Computed values

SiO$_{2}$ layer on the (111) surface of silicon, Si atom (bonded to 1 H at 1.50 Å and 4 O at 1.65 to 1.78 Å; bonded to the added H; 5.1 Å into the amorphous SiO2 from the interface) at interstitial H (charge -1; 6.0 Å into the amorphous SiO2 from the interface) in a stack by r²SCAN ΔSCF on HSE06 geometries (remark: atoms' shifts narrowly missed their lab check; one small model of the interface; the frozen core made Si's shifts 12% too large in test molecules; includes this model's interface dipole) → Si 2p CLS vs. the average BE inside defect-free Si 1.94 eV